DFT results

Task: estimate the PBE+D3(BJ) result for the (10-10) surface of cinnabar HgTe in P3121 (10.4 Å film) (remark: doubtful: it includes the strain energy of another functional's geometry).
Answer: E_surf 0.50 J/m2

Q: What does PET-OMAD-S (machine-learned potential) give for the (0001) face of β-Sn3N4 (slab thickness = 8.7 Å)?
A: The E_surf is 1.67 J/m2.

Task: estimate the r2SCAN meta-GGA result for the (0001) face of Rh3Al in No. 194 (slab thickness = 6.5 Å).
Answer: E_surf 2.00 J/m2

Task: estimate the PET-MAD-S 1.6 (machine-learned potential) result for the (100) face of Cd3STe2 in No. 119 (slab thickness = 6.8 Å).
Answer: E_surf 0.34 J/m2

Task: estimate the GGA-PBEsol result for the (100) face of InI in No. 63 (slab thickness = 4.7 Å).
Answer: E_surf 0.14 J/m2

Q: What does GGA-PBE give for the (110) face of CsCl-type RuAl (slab thickness = 10.5 Å) (remark: doubtful: it includes the strain energy of another functional's geometry)?
A: The E_surf is 2.25 J/m2.

Q: What does PET-OMat-S (machine-learned potential) give for the (100) surface of LaPd2Ge2 in I4/mmm (6.5 Å film)?
A: The E_surf is 1.02 J/m2.

Task: estimate the PW91 result for the (11-20) face of InAl2Sb3 in No. 156 (slab thickness = 6.6 Å) (remark: doubtful: it includes the strain energy of another functional's geometry).
Answer: E_surf 0.50 J/m2

Q: What does EAM (force field) give for the (100) face of Ti2W3 in No. 12 (slab thickness = 19.3 Å)?
A: The E_surf is 2.69 J/m2.

Q: What does r2SCAN meta-GGA give for the (110) face of NiCuSi in No. 216 (slab thickness = 9.5 Å) (remark: doubtful: it includes the strain energy of another functional's geometry)?
A: The E_surf is 1.55 J/m2.

Q: What does SevenNet-l3i5 (machine-learned potential) give for the (10-11) surface of Fe2O3 in R-3c (7.8 Å film)?
A: The E_surf is 1.50 J/m2.
Experiment gives Fe2O3 (haematite, R-3c) a mean surface energy of 1.357 J/m² (surface free energy in vacuo).

Task: estimate the WC result for the (11-20) face of CuPt-ordered GaP0.5As0.5 in No. 160 (slab thickness = 7.8 Å).
Answer: E_surf 0.74 J/m2

Q: What does SevenNet-l3i5 (machine-learned potential) give for the (111) face of vacancy-ordered double perovskite Cs2HfCl6 (slab thickness = 17.8 Å)?
A: The E_surf is 0.04 J/m2.

Q: What does GGA-PBE give for the (10-10) face of VMoN2 in No. 164 (slab thickness = 7.3 Å)?
A: The E_surf is 2.07 J/m2.

Task: estimate the SevenNet-0 (machine-learned potential) result for the (11-20) face of ZrMoN2 in No. 187 (slab thickness = 3.7 Å).
Answer: E_surf 0.96 J/m2

Task: estimate the PET-MAD-S 1.6 (machine-learned potential) result for the (100) face of ordered AlP0.2As0.8 in No. 119 (slab thickness = 4.0 Å).
Answer: E_surf 0.69 J/m2